First-principles data

Measurements on WO3 (monoclinic I (γ-WO3), P21/c) find a band gap of 2.71 eV (powder, quasi-cubic crystals, mixed {002}, {200}, {020} facets). Measurements on WO3 (phase not stated) find a band gap of 2.7 eV (indirect, approximate).
Task: estimate the HSE06 hybrid DFT result for tungsten trioxide (space group P21/c, no. 14).
Answer: theoretical smallest valence-to-conduction band separation at the same k-point 3.06 eV and bandgap calculated with spin–orbit coupling (SOC) 3.05 eV

Task: estimate the r2SCAN meta-GGA result for LiYbO2 (space group I41/amd).
Answer: equilibrium crystal shape (ECS) elongation 1, ECS flatness 1.2, mean specific surface energy of the Wulff polyhedron 0.90 J m⁻², formation energy ΔE_f for a 5 nm crystallite -2.820 eV/atom and sphericity of the Wulff shape 0.89

Q: What does r²SCAN+U give for GaCrO3 (space group R-3, no. 148)?
A: The volume per atom is 9.7 Å3/atom.

Q: What does HSE06 hybrid DFT give for Li5Nb6O18 (space group P1, no. 1)?
A: The theoretical smallest valence-to-conduction band separation at the same k-point is 4.42 eV, the bandgap calculated with spin–orbit coupling (SOC) is 4.39 eV, the mass density is 4.57 g/cm^3 and the signed distance to the hull of all other phases (positive above) is 40 meV atom⁻¹.

Q: What does r2SCAN meta-GGA give for the (010) surface of Y3Ni19B10 (space group C2/m) (no spin)?
A: The specific surface energy is 2.12 J m⁻².

Task: estimate the r2SCAN meta-GGA result for Hg3BeS4(001) (space group I-42m, no. 121).
Answer: specific surface energy 0.29 J m⁻²

Q: What does r2SCAN meta-GGA give for Cr2B3(131) (space group Cmcm, no. 63)?
A: The specific surface energy is 2.35 J m⁻².

Task: estimate the r²SCAN+rVV10 result for Cu16Mg8RhGe7Te32 (space group I-42m, no. 121).
Answer: volume per atom 27.9 Å3/atom

Task: estimate the r2SCAN meta-GGA result for BaCu4O4 (space group P4/nbm, no. 125).
Answer: mass density 5.68 g/cm^3, signed distance to the hull of all other phases (positive above) 66 meV atom⁻¹, atomization energy per atom 4.33 eV/atom and DOS at the Fermi level 0.41 per eV per atom

Task: estimate the r2SCAN meta-GGA result for HfCoGa(11-21) (space group P-62m, no. 189) (remark: on the CoGa side of (11−21), with the saddle 0.66 eV below the gas).
Answer: kinetic barrier to dissociative adsorption of H2O gas with the r2SCAN meta-GGA 0.00 eV

Q: What does r2SCAN meta-GGA give for Zr2AlC MAX phase (space group P63/mmc)?
A: The shear modulus G is 98 GPa and the E is 236 GPa.

Q: What does r2SCAN meta-GGA give for SrTiTeO6 (space group P-31c, no. 163)?
A: The shear modulus G is 47 GPa and the E is 123 GPa.

Task: estimate the a learned potential, on slabs that it relaxed and DFT didn't result for zinc aluminate spinel (space group Fd-3m, no. 227).
Answer: area-weighted surface energy of the Wulff shape (MLIP-relaxed slabs, no DFT relaxation) 2.05 J m⁻², Wulff area fraction of the main facet family from slabs relaxed with a machine-learning potential but not with DFT 44 %, Wulff shape flatness (MLIP-relaxed slabs, no DFT relaxation) 1, elongation of the Wulff polyhedron based on surface slabs relaxed by a machine-learned force field instead of DFT 1 and sphericity Ψ of the Wulff construction from slabs optimized with a machine-learned interatomic potential and not with DFT 0.925

Task: estimate the r2SCAN meta-GGA result for Li2Rh3B2 (space group Pbam, no. 55).
Answer: mass density 7.43 g/cm^3, signed distance to the hull of all other phases (positive above) -38 meV atom⁻¹, atomization energy per atom 5.08 eV/atom and DOS at the Fermi level 0.16 per eV per atom

Q: What does r²SCAN+rVV10 give for YZrSn (space group P4/nmm)?
A: The bulk modulus K is 81 GPa.

Task: estimate the r2SCAN meta-GGA result for ThFe3Al2 (space group Cmmm, no. 65).
Answer: heat of formation -0.23 eV/atom

Q: What does r2SCAN meta-GGA give for TiPdGe (space group Pnma, no. 62)?
A: The heat of formation is -0.73 eV/atom.

Task: estimate the the study of adsorption in HSE06+D4 (starting from r²SCAN's structures) result for the (111) surface of Sc2Ti2O7 (space group C2/m).
Answer: energy of adsorption of CO from the D4-corrected HSE06 hybrid functional -0.56 eV

Task: estimate the DFT (PBEsol) result for cubic perovskite BaMoO3.
Answer: bulk modulus K 198 GPa

Q: What does DD-r²SCANH with spin-orbit coupling give for SrLaCl5 (space group C2/c)?
A: The offset of the lowest direct gap above the band gap computed with DD-r²SCANH is 0.02 eV.

Task: estimate the DFT (PBEsol) result for Zr2As3Se(001) (space group P4mm, no. 99).
Answer: specific surface energy 0.68 J m⁻²

Q: What does HSE06 hybrid DFT give for magnesium zirconate (space group R-3, no. 148)?
A: The theoretical E_gap is 6.20 eV.

Q: What does r2SCAN meta-GGA give for Ni48SiB15 (space group Cm, no. 8) (ISPIN = 1)?
A: The heat of formation is -0.24 eV/atom.

Q: What does HSEsol give for CuAu-I ordered In0.5Ga0.5As (space group P-4m2, no. 115)?
A: The volume per atom is 24.9 Å3/atom.

Task: estimate the r2SCAN meta-GGA result for Ba4Bi3(110) (space group I-43d, no. 220).
Answer: specific surface energy 0.44 J m⁻²

Experimentally, Ca2SnO4 (Pbam) has a band gap of 5.05 eV.
Q: What does QSGW give for calcium orthostannate (space group Pbam, no. 55)?
A: The smallest direct gap from quasiparticle self-consistent GW is 6.56 eV.

Q: What does HSE06 hybrid DFT give for ordered Mg0.875Zn0.125VO2 (space group P-1, no. 2)?
A: The mass density is 4.85 g/cm^3.

Task: estimate the r2SCAN meta-GGA result for W2Si (space group Fddd, no. 70).
Answer: meta-GGA (r2SCAN) adsorption energy for *H -0.85 eV and r2SCAN adsorption energy of H relative to that of Cl 1.12 eV

Q: What does r2SCAN meta-GGA give for a neutral Mn vacancy (V_Mn) in hexagonal MnPtGa (space group P63/mmc, no. 194) (Mn-rich)?
A: The formation energy E_f is 1.34 eV.

Q: What does r2SCAN meta-GGA give for Y3SbO7 (space group Cmcm, no. 63)?
A: The energy of the self-trapped electron level below the conduction band edge is 2.60 eV, the electron self-trapping energy is 0.68 eV and the depth of the small electron polaron state localised on yttrium is 0.00 eV.

Task: estimate the r²SCAN+rVV10 result for Sb2TeI (space group R-3m, no. 166).
Answer: shear modulus G 13 GPa and E 32 GPa

Q: What does r²SCAN+rVV10 give for the (041) surface of Sr3Rh2Sb3 (space group Cmcm)?
A: The specific surface energy is 0.73 J m⁻².